First-principles data

When V₅GeSi₂ in Fmmm is calculated with r²SCAN, the density is 6.09 g/cm³, the signed distance to the hull of all other phases (positive above) is -1 meV atom⁻¹, the cohesive energy (E_coh) is 5.14 eV per atom and the DOS(EF) is 0.54 per eV per atom.

We ran r²SCAN (on a learned potential's structures, which DFT didn't relax again where its forces were small, with any size correction from that potential's own relaxations) on YNbN₂ in P6₃/mmc (ion: Cu, by: interstitial, directions: 1) and found that its copper interstitial migration energy along the most favorable pathway is 1.82 eV.

We ran r²SCAN on LaMg₄Ir in P6̄2m and found that its volume per atom is 22.9 A^3/atom.

When the (101) surface plane of Sc₆As₂S in C2/m is calculated with r²SCAN, the electron work function is 2.97 eV.

We ran r²SCAN+rVV10 on α-HfMo₂O₈ and found that its density is 4.96 g/cm³, its signed distance to the hull of all other phases (positive above) is 22 meV atom⁻¹ and its cohesive energy (E_coh) is 6.33 eV per atom.

We ran r²SCAN on Na2LiCl3 in P-3m1 and found that its volume per atom is 20.2 A^3/atom.

We ran HSE06 on Ba₃InAs₃ in Pnma and found that its computed direct gap Eg^dir is 1.07 eV and its computed fundamental gap including spin–orbit effects is 0.99 eV.

We ran r²SCAN on Zr8SnSi7O32 in I-4 and found that its bulk elastic modulus is 239 GPa.

When ilmenite-type LiAsO₃ is calculated with optB86b-vdW, the magnetization M is 0.00 μB per atom.

When fluorite CeO₂ (gap: HSE06) is calculated with the Bethe-Salpeter equation (on r²SCAN's bands), the lowest singlet exciton binding energy from the Bethe–Salpeter equation is 0.450 eV, the first bright exciton energy above S1 is 77 meV, the energy of the first non-dark singlet exciton relative to the lowest singlet is 77 meV, the first bright exciton's total oscillator strength is 1.52 per nm³, the oscillator strength f of the lowest-energy bright exciton, maximized over light polarization is 1.5 per nm³ and the singlet–triplet energy gap ΔEST is 18.5 meV.

We ran r²SCAN+rVV10 on the F interstitial (Fᵢ) in Cd₄TeSe₃ in P4̄3m and found that its effective volume of one added fluorine atom is -0.5 Å³ and its change in total magnetic moment of the cell on adding one F atom is 0.00 μ_B.

We ran r²SCAN on Y16FeSe15S16 in P1 (remark: the magnetic order is undecided) and found that its highest magnetic moment on any atom is 2.92 μ_B, its magnetic polarization J is 0.03 T, its Fermi-level spin polarization magnitude is 9 % and its energy change from FM to the most stable non-FM ordering is 0.0 meV per magnetic atom.